Crystal	Symmetry	System	Functional	Remark	Result
Al3Ni2	P-3m1, No. 164	Ni-site Mg (MgNi)	RPBE	not checked against measurements	formation energy relative to the most stable Mg site in the extreme Ni-rich limit, where a native defect has zero formation energy 1.43 eV; formation energy relative to the most stable Mg site in the extreme Al-rich limit, where a native defect has zero formation energy 0.22 eV; ΔE_f relative to the most stable Mg site (midpoint chemical potentials) 0.69 eV
TiSi2	Fddd	Mg on Ti's site, with a the shortest axis and c the longest	DFT-PBEsol	not checked against measurements	formation energy relative to the most stable Mg site in the extreme Ti-rich limit, where a native defect has zero formation energy 2.21 eV; formation energy relative to the most stable Mg site in the extreme Si-rich limit, where a native defect has zero formation energy 0.00 eV; ΔE_f relative to the most stable Mg site (midpoint chemical potentials) 0.00 eV
zirconium trialuminide	I4/mmm, No. 139	Al-site Mg (MgAl), 4e sublattice of Al, Strukturbericht D0_23	DFT-r2SCAN	not checked against measurements	formation energy relative to the most stable Mg site in the extreme Al-rich limit, where a native defect has zero formation energy 1.19 eV; formation energy relative to the most stable Mg site in the extreme Zr-rich limit, where a native defect has zero formation energy 0.03 eV; ΔE_f relative to the most stable Mg site (midpoint chemical potentials) 0.03 eV